Computed values

compound  method  remark  total Fermi surface area, summed over both spins [Å⁻²]  ⟨vF⟩ [×10⁵ m/s]  electronic density of states at the Fermi energy, N(EF) [states/(eV atom)]
L12 Ir3Sc  LAK  not checked against measurements  48.3  5.27  1.16